| Compound | Case | Method | Remark | Result |
|---|---|---|---|---|
| surface step Co(CO)3(NO)(ads) → Co(CO)2(NO)(ads) + CO(ads) on Co/Si-terminated CoSi(100) with a preadsorbed I coverage of 4.3 nm⁻² | slab cell with a surface area of 1.17 nm² | harmonic transition-state theory on rev-vdW-DF2 | this method missed its lab check on clean surfaces' barriers; the surface itself rearranges; an adsorbed state may be short-lived; the barrier may be far too high, as the top wasn't joined to the reactant; no saddle, as the path falls straight to the products; may be too fast, as any rise to the separated fragments isn't counted | log10 of the forward rate constant in s⁻¹ (200 °C) 5.2; log10 of the forward rate constant in s⁻¹ (300 °C) 6.5; log10 of the forward rate constant in s⁻¹ (400 °C) 7.4 |
| RhCl(PF3)* → Rh(PF3)* + Cl* on Rh(100) | - | RPBE//rev-vdW-DF2 | this method puts whole depositions too far uphill; a ligand is bound by another atom than usual | reaction energy (each species adsorbed separately) 0.15 eV |